Calculated properties

DFT (PBEsol) run on Ru in P6₃/mmc, vacancy-mediated jump of one Sn solute atom into an adjacent vacant Ru site, migration path of 2.64 Å, initial-to-final site vector (0.33, 0.67, 0.5) in crystal coordinates (remark: not checked against measurements) finished: saddle-point energy relative to the initial state = 0.88 eV